monoclinic MgN4Si2Zn (No. 7), neutral magnesium-site vacancy, 32-atom host supercell; r2SCAN+D3(BJ)-ATM; total spin moment per cell: 2 μ_B; largest local spin magnetic moment μ_spin: 0.467 μ_B
PdPt3Ge2Si2 (Pm); PET-MAD-S 1.6 (machine-learned potential); Voigt–Reuss–Hill shear modulus: 52.69 GPa; isotropic Young's modulus in the Voigt–Reuss–Hill (VRH) scheme: 141.4 GPa; highest Gamma-point phonon wavenumber of the calculated cell: 376.2 cm⁻¹; formation energy referenced to the Pmn21 phases of Pd2GeSi and Pt2GeSi: -15.20 meV per atom
hexagonal tantalum niobium phosphide (TaNbP2) (No. 187), (11-20) slab, 6.6 Å thick layer; PET-OMAD-S (machine-learned potential); surface energy per unit area: 2.5 J m-2
K2NiF4-type AgCs2F4 (No. 139), (001) slab, 14.8 Å thick layer; r2SCAN meta-GGA; N(E) within ~0.2 eV of EF: 0.461 states/eV per atom
chalcopyrite silver indium telluride, (110) slab, 4.5 Å thick layer; WC (remark: doubtful: it includes the strain energy of another functional's geometry); surface energy per unit area: 0.3 J m-2
monoclinic iron titanium sulfide (FeTi2S4) (No. 12), (001) slab, 5.0 Å thick layer; DFT-LDA (remark: doubtful); average distance from each atom to its closest neighbor: 2.225 Å; separation of the film's two opposite outermost atomic planes: 4.402 Å; minimum nearest-neighbour distance: 2.195 Å
rhombohedral BiSbSeTe2 (No. 160); PBE+D3(BJ) (remark: doubtful: the gap is so narrow that the bands may be crossed or inverted); theoretical bandgap: 0.1 eV
orthorhombic yttrium scandium aluminum nitride (YScAl2N4) (No. 65); DFT (PBE) (remark: doubtful: the cell and its end members may not have kept one structure); formation energy referenced to the Cmmm phases of YSc3N4 and YAl3N4: 161.1 meV per atom
monoclinic BiSbSnTe4 (No. 11), atomically thin sheet, 1 ML; HSE06@PBE; theoretical bandgap: 0.9 eV
MoWO6 (P4mm); DFT-LDA (remark: doubtful: the cell and its end members may not have kept one structure); formation energy referenced to the P4/nmm phases of WO3 and MoO3: 3.101 meV per atom
trigonal yttrium aluminum nitride (YAl2N3) (No. 164), (10-10) slab, 13.4 Å thick layer; DFT (PBE); average distance from each atom to its closest neighbor: 1.952 Å; separation of the film's two opposite outermost atomic planes: 12.63 Å; minimum nearest-neighbour distance: 1.795 Å
tetragonal titanium chromium nitride (TiCrN2) (No. 123), (110) slab, 8.3 Å thick layer; r2SCAN meta-GGA (remark: doubtful: it includes the strain energy of another functional's geometry); surface energy per unit area: 1.4 J m-2
monoclinic As5In6P (No. 8); GFN1-xTB (tight binding); bulk modulus: 55 GPa
orthorhombic Lu-Cu-Al compound LuCu4Al8 (No. 71); DFT (PBE); N(E) within ~0.4 eV of EF: 0.281 states/eV per atom
orthorhombic Ta2O5 (tantala) (No. 65), tantalum-site titanium, substitution level 1/8; DFT (PBE); substitutional energy: 1.8 eV
monoclinic CN4Ti5 (No. 12), neutral nitrogen-site vacancy (site 1 of 2), 30-atom host supercell; DFT (PBEsol); mean outward NN displacement Δr around the defect: 0.088 Å; maximum change in position of a host atom: 0.113 Å
zinc-blende GeSi, (110) slab, H-terminated 5.9 Å slab; DFT (PBEsol); theoretical smallest direct gap: 1.440 eV
monoclinic HfZrO4 (HZO) (No. 7), (010) slab, 15.9 Å thick layer; DFT (PBE); theoretical smallest direct gap: 3.819 eV
rhombohedral BrIPb (No. 160); HSE06@PBE; theoretical smallest direct gap: 3.089 eV
tetragonal lithium silver chloride (Li4AgCl5) (No. 139); LAK (remark: doubtful: it includes the strain energy of another functional's geometry); formation energy: -1.8 eV atom⁻¹
orthorhombic tungsten zirconium silicide (WZrSi2) (No. 26), (010) slab, 10.0 Å thick layer; DFT (PBEsol); work function: 3.5 eV
α-lead monoxide (No. 129), atomically thin sheet, 1 ML; r2SCAN meta-GGA; theoretical bandgap: 3.1 eV [expt.: bulk PbO (α-PbO litharge, tetragonal, P4/nmm): band gap 1.92 eV]
hexagonal LiO (P63/mmc), (11-20) surface, 4.7 Å film; DFT (PBE); IP: 4.4 eV
α-CrO4Sr2 (No. 139), (001) slab, 18.8 Å thick layer; DFT (PBEsol); work function: 2.5 eV